Calculated properties

[vdW-DF2] Ge3Si2Sn [P3m1]: DOS within ~0.4 eV of EF = 0.069 states/eV per atom
[DFT-LDA] Ga2PSb, (11-20) thin film, parent-cubic {110} orientation, thickness of about 8 Å, with replacement of the outermost antimony by arsenic: valence band maximum below the vacuum level = 5.2 eV
[r2SCAN meta-GGA] Al2NP [R3m], neutral Al interstitial, 28-atom cell: largest displacement of a host atom = 0.695 Å
[PBE+D3] AlIn2N3 [P3m1], neutral indium vacancy (V(In)) (site 2 of 4), calculated in a cell of 36 atoms: M_tot per cell = 3 μ_B, largest atomic spin magnetic moment = 0.818 μ_B